Crystal	Space group	Case	Functional	Remark	Result
amorphous SiO2 surface bearing 4.1 OH groups per nm²	-	reaction O-H* + Mo(C6H6)2 → O-Mo(C6H6)(C6H6·H)* at a full inhibitor layer of bis(dimethylamino)dimethylsilane (bound by SiMe2(NMe2)2 + H* → SiC4H12N* + C2H7N; 2.1 per nm²), surface cell area 1.45 nm²	optB88-vdW//r2SCAN+rVV10	not checked against measurements; one patch of a glass that a learned potential made; the slab has a lower form	activation energy from the adsorbed state 2.39 eV
initially bare Ag(111), after adsorbing 4.6 I per nm²	-	0.86 nm² cell	r2SCAN+rVV10	-	N_broken (back bonds, per cell) 0.0
amorphous Si3N4 with 4.3 NH2 and 4.3 NH per nm²	-	reaction N-H* + HfCl4 → N-HfCl3* + HCl (first ligand exchange), 1.16 nm² supercell	r2SCAN+rVV10	this method missed its lab check on barriers; a lower path may exist; its edge-sharing tetrahedra may be unusually reactive; one patch of a glass that a learned potential made	activation barrier relative to the adsorbed state 1.20 eV; transition-state energy relative to the separated reactants -0.87 eV; activation energy of the reverse reaction starting from an intermediate 0.29 eV; maximum uphill energy along the full pathway through desorption, from any state to any later one 1.50 eV
amorphous InGaZnO4 of low density (5.24 g/cm³)	-	O atom (bonded to 2 In and 2 Zn; 3.50 Å from the defect) at an O vacancy holding one H (charge +1; as H on metal; the missing O was bonded to 2 In, 1 Ga and 1 Zn; nearest metals Ga at 1.8 Å, Zn at 2.0 Å, In at 2.5 Å, In at 3.1 Å and In at 3.7 Å)	r2SCAN	not checked against measurements; a learned potential made the glass; without the cell's charged background, about 0.2 eV higher per unit of positive charge; with the core hole its sign may differ	initial-state O 1s core-level shift (CLS) from the mean O binding energy in the defect-free film 0.05 eV; initial-state O 1s core-level shift (CLS) from the same atom's binding energy in the pristine structure 0.16 eV
amorphous In-Zn oxide (In:Zn = 1:3)	-	Zn atom (bonded to 3 O; to 4 O without the defect; 2.70 Å from the defect) at interstitial H (charge -1; as a hydroxyl; nearest metals Zn at 2.3 Å, Zn at 2.4 Å, In at 2.7 Å, Zn at 2.7 Å and Zn at 2.8 Å)	HSE06 on r2SCAN geometries	such values missed their lab check; a learned potential made the glass; it may ionize in a larger cell; metals trap two of the electrons, and in HSE06 such forms are almost never as stable as charge +1	⁶⁷Zn quadrupole coupling C_Q (eQV_zz/h) 23.4 MHz
HfCp2Me2 adsorbed on Mo(110), with half a layer of O in threefold hollows (2×1)	-	molecular adsorption, coverage 0.89 nm⁻²	rev-vdW-DF2	not checked against measurements; at best metastable, as a reacted form is lower in r2SCAN+rVV10	adsorption energy (negative if bound) -1.18 eV
O-precovered Ru(0001) (0.25 ML, hcp sites, 2×2)	-	surface Ru atom (bonded to 9 Ru, and to N of the adsorbate; 1.2 Å below the adsorbate-free surface's top heavy atom) beside the adsorbed product of the step NH3 → NH2* + H* (NH3 dissociates at a bond to H), adsorbate coverage of 0.99 per nm²	PBEsol ΔSCF on r2SCAN+rVV10 geometries	the product may have lower forms	Ru 3d5/2 core-electron binding energy (CEBE) from EF on a scale anchored to one measured line 279.81 eV; Ru 3d5/2 binding energy shift relative to the substrate peak -0.18 eV
e + SnS → Sn+ + S- + e (ion-pair production, gas phase)	-	-	r2SCAN-D4//ωB97X-D3(BJ)	not checked against measurements	thermodynamic threshold energy at 0 K 10.04 eV
dissociation of adsorbed NCCN into adsorbed CCN and N on Rh(111)	-	-	r2SCAN+rVV10//rev-vdW-DF2	the same calculation in rev-vdW-DF2 missed its lab check; the slab's lower magnetic state isn't used	reaction barrier measured from the adsorbed reactant 0.76 eV
unmodified Cu2O (111) surface	-	ordered monolayer of the carboxylic acid C19H38O2 (R-COOH → RCOO* + H*, R = octadecyl, H* on a surface anion), Γ = 4.84 molecules nm⁻², 3/cell	rev-vdW-DF2	a non-stoichiometric surface may be more stable; not every molecule is bonded to the surface; protons moved, so the layer isn't quite the equation's product; includes a rearrangement of the surface	number of gauche defects in the tails 0 per cell; average number of bonds between adsorbate and surface, Nb 0.67 per molecule; average length of the bonds between the molecule's oxygen and surface copper 1.85 Å
the gas-phase dissociative ionization e⁻ + AsMe2(iPr) → AsMe(iPr) + CH3⁺ + 2 e⁻	-	-	r2SCAN-D4//ωB97X-D3(BJ)	not checked against measurements	thermodynamic threshold energy at 0 K 12.70 eV
hexagonal La2O3	P-3m1	manganese substituting for lanthanum (Mn_{La}), spin state with total moment 4 μB for defect charge 0 and 5 μB for defect charge -1	HSE06	a lower electronic state was found; such values missed their lab check	ΔE_rel at q = 0, initial geometry q = -1 1.90 eV; ΔE_rel at q = -1, initial geometry q = 0 2.49 eV
isolated Rb⁰–La⁰ atom pair	-	lowest-energy state found, classical scattering from the repulsive branch, as a function of c.m. collision energy	scalar-relativistic MP2	not checked against measurements	momentum transfer cross-section σmt at a collision energy of 100 eV 5.98 Å²; momentum transfer cross-section σmt at a collision energy of 300 eV 3.59 Å²; momentum transfer cross-section σmt at a collision energy of 1000 eV 1.89 Å²; momentum transfer cross-section σmt at a collision energy of 3000 eV 1.00 Å²
dissociative electron ionisation of an isolated TiOI molecule giving neutral TiO, I⁺ and 2 outgoing electrons	-	-	B2GP-PLYP-D3(BJ)//ωB97X-D3(BJ)	not checked against measurements; includes a large, rough spin-orbit shift	thermodynamic threshold energy at 0 K 13.60 eV
tetragonal (P42/nmc) Hf0.5Zr0.5O2 with Be on 3.12% of the cation sites and compensating vacancies on 1.56% of the O sites	-	clamped to the polar phase's (111) plane at +2% biaxial strain, in its own lowest orientation, one quasi-random Zr16Hf15BeO63 cell	PBEsol	the same calculation in r2SCAN+rVV10 missed its lab check; the tetragonal cell is distorted, and is tetragonal only on average	one third of the trace of the static dielectric tensor at fixed strain 29.8; out-of-plane static permittivity at fixed strain, fourfold axis about 55° from the film normal 26.2; lowest principal clamped static permittivity ε^S 22.7; median principal value of the static relative permittivity tensor, constant strain 29.7; maximum principal static dielectric constant, strain-clamped 36.9
a free-standing (100) film of 6 cation layers cut from antipolar orthorhombic (Pbca) Hf0.5Zr0.5O2	-	indexed on a 10.0 × 5.2 × 5.1 Å cell, Hf and Zr in alternate planes, with 1 × (O replaced by 2 F) on each face per 27 Å² cell	one-shot HSE06 on r2SCAN+rVV10 orbitals and geometries	not checked against measurements; the k-mesh can miss a band edge	electron affinity from the bulk CBM, averaged over both surfaces 4.07 eV